{"compound": "CH3CH* → CH3C* + H* on Ru(0001)", "method": "harmonic transition-state theory on rev-vdW-DF2", "remark": "this method missed its lab check on barriers", "log10 of the forward rate constant in s⁻¹ (200 °C)": 13.0, "log10 of the forward rate constant in s⁻¹ (300 °C)": 13.1, "log10 of the forward rate constant in s⁻¹ (400 °C)": 13.1, "log10 of the backward rate constant in s⁻¹ (300 °C, per site at unit coverages)": 5.8}
{"compound": "BH2Br* → BH2* + Br* on Mo(110)", "method": "harmonic transition-state theory on optB88-vdW//rev-vdW-DF2", "remark": "the same calculation in rev-vdW-DF2 missed its lab check on barriers; the saddle is mainly another motion than the bond's breaking", "log10 of the forward rate constant in s⁻¹ (200 °C)": 12.0, "log10 of the forward rate constant in s⁻¹ (300 °C)": 12.1, "log10 of the forward rate constant in s⁻¹ (400 °C)": 12.1, "log10 of the backward rate constant in s⁻¹ (300 °C, per site at unit coverages)": 2.4, "log10 of the reaction probability per collision from the gas (300 °C)": 0.0}